compound & symmetry & theory & computed E$_{gap}$ [eV] \\
\hline
Th2CdP2O2 & P-4m2 & DFT-HSE06 & 0.93 \\
Zr$_3$Ta$_2$Sn$_3$ intermetallic & P6$_3$/mcm, No. 193 & DFT-r2SCAN & 0.00 \\